First-principles data

Q: What does MS-B86bl give for VIr3 [P63/mmc]?
A: The density of states within about 0.2 eV of the Fermi level is 0.375 states/eV per atom.

Task: estimate the r²SCAN result for the (11-20) face of rhombohedral NiAgCu3 [R3m] (6.5 Å film).
Answer: density of states within about 0.2 eV of the Fermi level 0.463 states/eV per atom, spin polarisation near the Fermi level -31.83 % and largest spin moment on one atom 0.914 μB

Q: What does GGA-PBEsol give for the (001) face of monoclinic TaNb10 [C2/m] (14.1 Å film)?
A: The density of states within about 0.2 eV of the Fermi level is 1.167 states/eV per atom.

Task: estimate the r²SCAN result for the (10-10) face of hexagonal Zr6GeSb2 [P-62m] (13.0 Å film).
Answer: density of states within about 0.2 eV of the Fermi level 0.801 states/eV per atom

Task: estimate the r²SCAN result for the (100) face of monoclinic Ba3Pt7Ga2 [C2/m] (4.6 Å film).
Answer: density of states within about 0.2 eV of the Fermi level 0.325 states/eV per atom

Q: What does GGA-PBEsol give for NiAgCu2 [R3m]?
A: The density of states within about 0.2 eV of the Fermi level is 0.542 states/eV per atom, the mean Fermi velocity is 5.328 10⁵ m/s, the spin polarisation near the Fermi level is -18.67 %, the shear modulus (Hill average) is 56.26 GPa, the Young's modulus (Hill average) is 151.4 GPa and the elastic constant C11 is 261.7 GPa.

Task: estimate the GGA-PBEsol result for the (100) face of tetragonal Ni5Ga2Si [I4/mmm] (7.3 Å film).
Answer: density of states within about 0.2 eV of the Fermi level 0.731 states/eV per atom

Task: estimate the rVV10 result for a two-dimensional crystal of monoclinic NbSn3S8 [C2/m] (1 layer).
Answer: density of states within about 0.2 eV of the Fermi level 0.193 states/eV per atom

Task: estimate the HSE12s result for the (10-10) face of hexagonal pentacopper silicide [P-62m] (15.2 Å film).
Answer: density of states within about 0.2 eV of the Fermi level 0.239 states/eV per atom

Task: estimate the vdW-DF-C09 result for the (0001) surface of Rh4NiSi2 [R-3m] (13.1 Å film).
Answer: density of states within about 0.2 eV of the Fermi level 0.946 states/eV per atom, spin polarisation near the Fermi level -19.36 % and largest spin moment on one atom 0.368 μB

Q: What does rMS-RPBEl give for a film with its surfaces parallel to the (110) planes of SrCa2Al (about 8 Å thick (on the ordered crystal's own axes), with Sc for the outermost Ca)?
A: The density of states within about 0.2 eV of the Fermi level is 1.164 states/eV per atom.

Task: estimate the DFT-LDA result for the (001) face of orthorhombic Mn2Pt6Ni [Fmmm] (17.4 Å film) (remark: not the ground state).
Answer: density of states within about 0.2 eV of the Fermi level 1.058 states/eV per atom, spin polarisation near the Fermi level 40.70 % and largest spin moment on one atom 3.631 μB

Q: What does r²SCAN+SOC give for the (010) face of orthorhombic Ag2CuAl2 [Imm2] (7.5 Å film)?
A: The density of states within about 0.2 eV of the Fermi level is 0.409 states/eV per atom.

Q: What does HSE give for the (110) face of orthorhombic Hf2ZrTaSi2 [Fmm2] (4.5 Å film)?
A: The density of states within about 0.2 eV of the Fermi level is 0.747 states/eV per atom.

Q: What does GGA-PBEsol give for the (100) face of tetragonal SrAu2Al2 [I4/mmm] (6.5 Å film)?
A: The density of states within about 0.2 eV of the Fermi level is 0.509 states/eV per atom.

Q: What does HSE give for monoclinic Au4Ag3Sn2 [C2/m]?
A: The density of states within about 0.2 eV of the Fermi level is 0.203 states/eV per atom.

Task: estimate the r²SCAN result for tetragonal Y5Pd4Ga [P4/mmm].
Answer: density of states within about 0.2 eV of the Fermi level 0.546 states/eV per atom

Task: estimate the r²SCAN result for Pd2Sn3 [P63/mmc].
Answer: density of states within about 0.2 eV of the Fermi level 0.311 states/eV per atom

Q: What does HSE give for the (10-10) face of hexagonal Hf3Rh2PdAl3 [P-62m] (12.3 Å film)?
A: The density of states within about 0.2 eV of the Fermi level is 0.503 states/eV per atom.

Task: estimate the r²SCAN result for the (010) face of orthorhombic Zr3Ti2N5 [Immm] (4.4 Å film) (remark: doubtful).
Answer: density of states within about 0.2 eV of the Fermi level 0.462 states/eV per atom

Q: What does MS1 give for the (100) face of tetragonal TiMoN [P4/nmm] (4.6 Å film)?
A: The density of states within about 0.2 eV of the Fermi level is 0.846 states/eV per atom.

Q: What does HSE give for Pd6AlSn2 [P-62m]?
A: The density of states within about 0.2 eV of the Fermi level is 0.264 states/eV per atom.

Task: estimate the HSE result for the (11-20) surface of CuTiGe [P63mc] (8.1 Å film).
Answer: density of states within about 0.2 eV of the Fermi level 0.474 states/eV per atom

Q: What does HSE give for the (111) face of cubic UGe3 [Pm-3m] (9.6 Å film)?
A: The density of states within about 0.2 eV of the Fermi level is 0.680 states/eV per atom.

Q: What does r²SCAN give for the (001) face of orthorhombic Hf2NiC [Cmcm] (5.1 Å film)?
A: The density of states within about 0.2 eV of the Fermi level is 0.702 states/eV per atom.

Task: estimate the GGA-PBEsol result for the (110) face of tetragonal Ti4WMn5 [P4/mmm] (8.3 Å film).
Answer: density of states within about 0.2 eV of the Fermi level 1.085 states/eV per atom, spin polarisation near the Fermi level -27.05 % and largest spin moment on one atom 1.985 μB

Q: What does optPBE-vdW give for the (11-20) face of rhombohedral MgSc4PdCu2 [R-3m] (11.7 Å film)?
A: The density of states within about 0.2 eV of the Fermi level is 0.964 states/eV per atom.

Task: estimate the GGA-PBEsol result for the (100) face of orthorhombic BaAgSi [Immm] (6.7 Å film).
Answer: density of states within about 0.2 eV of the Fermi level 0.667 states/eV per atom

Task: estimate the GGA-PBEsol result for a film with its surfaces parallel to the (010) planes of Ca3PdCu (about 8 Å thick (on the ordered crystal's own axes), with Sr for the outermost Ca).
Answer: density of states within about 0.2 eV of the Fermi level 0.577 states/eV per atom

Task: estimate the r²SCAN+D3(BJ) result for a two-dimensional crystal of monoclinic TaMo3S4Se4 [Pm] (1 layer).
Answer: density of states within about 0.2 eV of the Fermi level 0.276 states/eV per atom

Q: What does DFT-LDA give for rhombohedral NiCuAl3 [R3m]?
A: The density of states within about 0.2 eV of the Fermi level is 0.383 states/eV per atom.

Task: estimate the HSE result for the (10-10) face of trigonal Hf2NbC3 [P-3m1] (5.6 Å film) (remark: doubtful: the average over energy may be far from the value at the Fermi level itself, and can even change the other way).
Answer: density of states within about 0.2 eV of the Fermi level 0.239 states/eV per atom